We ran MEAM (force field) on a (11-20) slab of Co1 Cu1 (R-3m) (3.7 Å thick film) and found that its surface energy is 1.76 J/m².
We ran PBEsol on a (11-20) slab of Cd1 Ga2 Hf1 O6 (P-3m1) (5.1 Å thick film) and found that its surface energy is 0.97 J/m².
We ran PET-OMAD-S (machine-learned potential) on a (110) slab of C1 Cd1 N2 (I-42d) (6.9 Å thick film) and found that its surface energy is 0.27 J/m².
When a (100) slab of Co2 Sn1 Zr2 (Cmmm) (7.7 Å thick film) is calculated with rev-vdW-DF2 (remark: doubtful: it includes the strain energy of another functional's geometry), the surface energy is 1.95 J/m².
When a (001) slab of Cu1 Nb1 Te2 (P2_1/m) (13.8 Å thick film) is calculated with HSE06 (remark: doubtful: it includes the strain energy of another functional's geometry), the surface energy is 0.45 J/m².
When a (10-11) slab of Bi1 La1 O3 (R-3) (10.2 Å thick film) is calculated with vdW-DF-cx, the surface energy is 1.07 J/m².
We ran vdW-DF3-opt1 on a (001) slab of michenerite (PdBiTe) (13.3 Å thick film) (remark: doubtful: it includes the strain energy of another functional's geometry) and found that its surface energy is 0.64 J/m².
We ran HSE06 on the (010) surface of Pd5NiGeSi2 (Amm2) (22.5 Å film) (remark: doubtful: it includes the strain energy of another functional's geometry) and found that its surface energy is 1.47 J/m².
When a (110) slab of Al5 Ir4 Pt1 (P4/mmm) (6.2 Å thick film) is calculated with r²SCAN, the surface energy is 2.19 J/m².
When a (001) slab of Mo1 O4 Sr1 (P2_1/c) (3.5 Å thick film) is calculated with r²SCAN, the surface energy is 0.40 J/m².
When a (100) slab of P1 Ru1 Sb1 (Pmn2_1) (12.1 Å thick film) is calculated with r²SCAN (remark: doubtful: it includes the strain energy of another functional's geometry), the surface energy is 1.42 J/m².
We ran HSE06 on the (010) surface of Ta3W2Mo3 (Immm) (4.5 Å film) (remark: doubtful: it includes the strain energy of another functional's geometry) and found that its surface energy is 3.24 J/m².
We ran PBEsol on a (100) slab of Bi1 O3 Sc1 (Pnma) (11.7 Å thick film) and found that its surface energy is 0.91 J/m².
When the (001) surface of Ba4PtP (C2/c) (12.7 Å film) is calculated with HSE06 (remark: doubtful: it includes the strain energy of another functional's geometry), the surface energy is 0.27 J/m².
We ran HSE06 on a (11-20) slab of Cs2 I3 K1 (P-3m1) (10.5 Å thick film) and found that its surface energy is 0.14 J/m².
We ran PBEsol on a (010) slab of Au1 In1 Pd4 (C2/m) (5.9 Å thick film) and found that its surface energy is 1.72 J/m².